Computed values

formula & symmetry & case & functional & remark & result & measured \\
\hline
(211)-oriented B1 scandium nitride surface & - & - & DFT (r2SCAN) & - & surface energy 2.94 J/m^2 & - \\
Ca2YSbO6 & R-3 & (11-20) surface & DFT (r2SCAN) & - & valence band maximum below the vacuum level 5.87 eV & - \\
MoSi2-type Zr2Pd & I4/mmm & - & DFT (r2SCAN) & - & density 7.99 g/cm3; decomposition energy ΔE$_d$ (compound minus competing phases) -35 meV/atom; cohesive energy E$_c$ 5.65 eV/atom; D(E$_F$) 0.61 per eV per atom & Zr2Pd (amorphous): density 7.85 g/cm³ (melt-spun metallic glass, nominal composition) \\
CdBeSe$_2$ & Pna2$_1$, No. 33 & - & the study of doping limits (r²SCAN+rVV10, against HSE06's band edges) & - & n-type doping limit (E$_{CBM}$ − E$_F$) 0.31 eV; VBM-referenced Fermi energy at the hole-doping limit -0.46 eV & - \\
(013)-oriented TbAl$_4$ surface & Imma, No. 74 & - & DFT (r2SCAN) & - & vacuum work function 3.99 eV & - \\
cubic BAs & F-43m & - & hybrid DFT (HSE06) & - & net magnetization 0.00 μ_B/atom & - \\
TiVO3 & R3c & (11-20) surface & DFT (r2SCAN) & - & r2SCAN energy change on adsorption of N$_2$ without dissociation -0.79 eV & - \\
(11-20)-oriented 10H-silicon carbide surface & P3m1, No. 156 & - & r²SCAN+rVV10 & - & surface energy 3.30 J/m^2 & SiC (phase not stated): mean surface energy 2.8 J/m² (ceramic) \\
Mn$_2$VO$_5$ & Pnma, No. 62 & - & hybrid DFT (HSE06) & - & theoretical smallest direct gap 2.71 eV; density 4.09 g/cm3; decomposition energy ΔE$_d$ (compound minus competing phases) 29 meV/atom & - \\
MoGe$_{63}$ & P-43m, No. 215 & - & DFT (r2SCAN) & - & density 5.29 g/cm3; decomposition energy ΔE$_d$ (compound minus competing phases) 46 meV/atom; cohesive energy E$_c$ 3.87 eV/atom; D(E$_F$) 0.00 per eV per atom & - \\
Ag$_{16}$Zn$_8$CoSn$_7$Te$_8$S$_{24}$ & Cm, No. 8 & - & r²SCAN+rVV10 & - & enthalpy of formation -0.37 eV/atom & - \\
Mg2GeO4 & Fd-3m & (211) surface & DFT (r2SCAN) & - & surface energy 1.90 J/m^2 & - \\
YB & R-3m & - & r²SCAN+rVV10 & - & shear modulus G 32 GPa; Young's modulus 85 GPa & - \\
Pb$_6$SiO$_8$ & P6$_3$mc, No. 186 & - & DFT (r2SCAN) & - & enthalpy of formation -1.61 eV/atom & - \\
(041)-oriented Au$_{12}$ZnIn$_3$ surface & Pmm2, No. 25 & - & DFT (r2SCAN) & - & surface energy 0.65 J/m^2 & - \\
CuPt$_5$S$_8$ & F-43m, No. 216 & - & DFT (PBEsol) & - & net magnetization 0.00 μ_B/atom & - \\
Th$_3$Rh$_7$Be$_2$ & R-3m, No. 166 & neutral Th vacancy & DFT (r2SCAN) & - & net moment change per monovacancy (ΔM$_{vac}$) 0.00 μ_B & - \\
ordered Mg$_{0.5}$Hg$_{0.25}$Zn$_{0.25}$S & I-42m, No. 121 & - & hybrid DFT (HSE06) & - & theoretical smallest direct gap 2.80 eV; theoretical E$_g$ (with SOC) 2.78 eV; density 4.06 g/cm3; decomposition energy ΔE$_d$ (compound minus competing phases) 15 meV/atom & - \\
(0001)-oriented NdMgGa surface & P-62m, No. 189 & - & the study of adsorption in HSE06+D4 (starting from r²SCAN's structures) & - & Cl adsorption energy (HSE06+D4) -3.585 eV & - \\
NaCl-type ZrSe & - & - & DFT (r2SCAN) & - & net magnetization 0.00 μ_B/atom & - \\
lead nickel vanadate & I4$_1$cd, No. 110 & - & r²SCAN+U & - & enthalpy of formation -1.95 eV/atom & - \\
Sr$_2$As & I4/mmm, No. 139 & - & r²SCAN+rVV10 & - & enthalpy of formation -1.06 eV/atom & - \\
BaSm$_2$Te$_4$ & Pnma, No. 62 & - & hybrid DFT (HSE06) & 4f levels left out & theoretical energy gap 1.41 eV & - \\
SrPbLa8Si6O26 & P3 & - & hybrid DFT (HSE06) & - & theoretical energy gap 6.02 eV & - \\
Gd3ScO & Pm-3m & - & hybrid DFT (HSE06) & - & theoretical energy gap 0.00 eV & - \\
CdSiAsP & Cc, No. 9 & - & DD-r²SCANH with spin-orbit coupling & - & E$_g$^dir − E$_g$ (DD-r2SCANH) 0.00 eV & - \\
Mg8Hg7ZnSi16As32 & I-4 & - & r²SCANh & - & net magnetization 0.00 μ_B/atom & - \\
NbPd2 & Immm & (001) surface & DFT (r2SCAN) & - & vacuum work function 4.74 eV & - \\
Ti$_5$VC$_6$ & C2/m, No. 12 & - & DFT-LDA & - & V/N 9.5 Å³/atom & - \\
Sb$_2$TeSe$_2$ & R3m, No. 160 & - & hybrid DFT (HSE06) & - & theoretical smallest direct gap 0.49 eV; theoretical E$_g$ (with SOC) 0.15 eV & - \\
YZrRu$_2$ & P4/mmm, No. 123 & - & r²SCAN+rVV10 & - & shear modulus G 72 GPa; Young's modulus 188 GPa & - \\
PbCd$_{12}$Zn$_3$S$_{16}$ & I-43m, No. 217 & - & r²SCANh & - & theoretical energy gap 2.00 eV & - \\